- Fe4As5O13 [P-1]: r²SCAN+U theoretical band-gap energy 1.18 eV
- Cs3KCd2Sn2 [Pm], 119Sn Mössbauer spectrum: DFT (r2SCAN) mean IS (vs. CaSnO$_{3}$ or SnO$_{2}$) 2.08 mm/s
- Cs$_{2}$NaHoCl$_{6}$ [Fm$\bar{3}$m]: r²SCAN+rVV10 modulus of rigidity 14.6 GPa, Young's modulus (Y) 36.6 GPa, Poisson's ratio 0.26, mass per unit volume 3.71 g/cm^3, bulk modulus −V(∂P/∂V) 25.0 GPa, A^U 0.35
- Na$_{3}$YPa$_{2}$Te$_{6}$ [C2/m]: r²SCAN+rVV10 nearest-neighbour Y–Te distance 3.09 angstrom, nearest-neighbour Pa–Te distance 3.13 angstrom, nearest-neighbour Na–Te distance 3.18 angstrom
- Ca$_{3}$CdBr$_{6}$Cl$_{2}$ [C2/m]: r²SCAN+rVV10 m$_{e}$* 0.53 m_e
- MgPdZn [Cmcm]: DFT (r2SCAN) C44 58.3 GPa, C55 71.7 GPa, C66 71.2 GPa
- MgRhGe [P4/nmm]: DFT (r2SCAN) EFG V$_{zz}$ (Ge) -5.83 ×10²¹ V/m², germanium electric field gradient (EFG) asymmetry parameter 0.00, absolute value of eQV_zz/h at the germanium nucleus 27.6 MHz, highest pure quadrupole resonance frequency of germanium 4.60 MHz
- Sr$_{2}$Pt$_{3}$Au$_{4}$ [Fmmm]: DFT (r2SCAN) ρλ along the worst axis 25.2 ×10⁻¹⁶ Ω m²
- Rb$_{3}$As$_{5}$O$_{9}$ [P31m]: DFT (r2SCAN) nearest-neighbour As–O distance 1.68 angstrom, nearest-neighbour Rb–O distance 2.86 angstrom
- Ba$_{2}$Rh$_{3}$ [P$\bar{3}$m1]: r²SCAN+rVV10 net spin moment 0.29 μ_B/atom
- YReB$_{4}$ [Pbam]: DFT (r2SCAN) density of states at the Fermi level with spin-orbit coupling 0.23 per eV per atom
- Y$_{5}$Fe [C2/m]: DFT (r2SCAN) net spin moment 0.00 μ_B/atom
- Ta$_{5}$W [C2/m]: DFT (r2SCAN) wavelength of the dip in R(λ) 550 nm, reflectance at the local minimum of the reflection spectrum 43 %
- MnVO$_{4}$ [Pc]: hybrid DFT (HSE06) maximum absolute local magnetic moment on Mn (atomic-sphere integration) 3.31 μ_B, maximum absolute local magnetic moment on V (atomic-sphere integration) 0.13 μ_B
- PtAuAl$_{4}$ [P4/mmm]: DFT (r2SCAN) R at λ = 450 nm 20 %, R at λ = 550 nm 83 %, R at λ = 633 nm 88 %, R at λ = 650 nm 89 %
- Mg$_{5}$Zr [P$\bar{1}$]: DFT (r2SCAN) lightness (L*) 84, a* 0.00, CIELAB b* -3, C*$_{ab}$ 3
- BaPdZnSn$_{2}$ [P4/nmm]: DFT (r2SCAN) C$_{abs}$/V of a small sphere in water (400–700 nm) 21 μm²/μm³, C$_{abs}$/V of a small sphere in water (700–1350 nm) 7.0 μm²/μm³
- Pt$_{3}$Ge$_{2}$ [Cmcm]: DFT (r2SCAN) modulus of rigidity 53.4 GPa, Young's modulus (Y) 146 GPa, Poisson's ratio 0.37, mass per unit volume 15 g/cm^3, bulk modulus −V(∂P/∂V) 180 GPa, A^U 0.47
- Zr$_{2}$Cr$_{4}$Al$_{3}$C$_{3}$ [C2/c]: DFT (r2SCAN) 4d-projected local density of states at the Fermi level per eV per zirconium atom 0.50, 3d-projected local density of states at the Fermi level per eV per chromium atom 0.79, 3p-projected local density of states at the Fermi level per eV per aluminum atom 0.12, 2p-projected local density of states at the Fermi level per eV per carbon atom 0.095
- Ba3Rh4Sb4 [Immm]: r²SCAN+rVV10 5p orbital population per Sb atom (occupied states) 3.7, DOS-weighted average of E − E$_{F}$ over occupied Sb 5p states -3.11 eV
- Tl2HoErSe4 [P2/m]: r²SCAN+rVV10 shifted to the HSE06 gap (remark: 4f levels left out) theoretical onset–gap separation (E$_{onset}$ − E$_{gap}$) 1.33 eV, direct absorption edge (α = 10 μm⁻¹) 3.45 eV, α at 589 nm (direct transitions only) 0.00 per μm, limiting efficiency of a 0.5-micrometre-thick solar cell based on the direct absorption spectrum 2.8 %
- Ca$_{2}$YAl$_{9}$ [R$\bar{3}$m]: DFT (r2SCAN) 4d orbital population per Y atom (occupied states) 2.2, DOS-weighted average of E − E$_{F}$ over occupied Y 4d states -2.06 eV, 3p orbital population per Al atom (occupied states) 2.3, DOS-weighted average of E − E$_{F}$ over occupied Al 3p states -3.53 eV
- Pb2YSbO6 [C2/m]: r²SCAN shifted to the HSE06 gap long-wavelength limit of the optical refractive index n$_{∞}$ 2.25, clamped-ion dielectric permittivity ε(∞) 5.05, 589 nm refractive index 2.33, long-wavelength birefringence 0.012, birefringence at 589 nm 0.015, Abbe no. 21
- Ta$_{3}$V$_{8}$Ir [R3m]: DFT (r2SCAN) atomic volume 14.5 Å^3/atom